compound; symmetry; theory; result
NiPdAuZn₃; #139; r²SCAN; "mass density 11.28 g/cm³; average nearest-neighbor distance 2.600 angstrom; lattice parameter a 3.939 angstrom; unit cell dimension c 21.19 angstrom; average nearest-neighbor distance around Au (CN = 13) 2.800 angstrom; average nearest-neighbor distance around Pd (CN = 13) 2.796 angstrom"
CoPtAl₂; #123; r²SCAN; "mass density 9.908 g/cm³; average nearest-neighbor distance 2.577 angstrom; average nearest-neighbor distance around Co (CN = 8) 2.577 angstrom; average nearest-neighbor distance around Pt (CN = 8) 2.577 angstrom"
Mg₂Al₃GaO₈; #166; r²SCAN; "mass density 4.017 g/cm³; average nearest-neighbor distance 1.927 angstrom; lattice parameter a 5.739 angstrom; unit cell dimension c 14.23 angstrom; average nearest-neighbor distance around Al (CN = 6) 1.922 angstrom; average nearest-neighbor distance around Ga (CN = 6) 1.984 angstrom"
Pd₂Au₈InSn; #2; r²SCAN; "mass density 15.77 g/cm³; average nearest-neighbor distance 2.816 angstrom; lattice parameter a 5.250 angstrom; b 6.315 angstrom; unit cell dimension c 7.063 angstrom; average nearest-neighbor distance around In (CN = 12) 2.933 angstrom"
Cs₂Rb₂AsI; #8; r²SCAN; "mass density 3.148 g/cm³; average nearest-neighbor distance 3.565 angstrom; average Cs nearest-neighbor distance 3.561 angstrom; average Rb nearest-neighbor distance 3.497 angstrom"
Ge₃Se₅O; #1; HSE; "mass density 4.523 g/cm³; average nearest-neighbor distance 2.172 angstrom; lattice parameter a 5.994 angstrom; b 6.166 angstrom; unit cell dimension c 7.146 angstrom; average nearest-neighbor distance around O (CN = 2) 1.773 angstrom"
ZrTa₂Ge₆; #21; r²SCAN; "mass density 9.875 g/cm³; average nearest-neighbor distance 2.681 angstrom; lattice parameter a 5.034 angstrom; b 8.664 angstrom; unit cell dimension c 6.854 angstrom; average nearest-neighbor distance around Zr (CN = 10) 2.835 angstrom"
Cs₄H₂FBr; #47; HSE; "mass density 3.579 g/cm³; average nearest-neighbor distance 3.171 angstrom; lattice parameter a 4.552 angstrom; b 6.834 angstrom; unit cell dimension c 9.433 angstrom; average nearest-neighbor distance around H (CN = 6) 3.328 angstrom"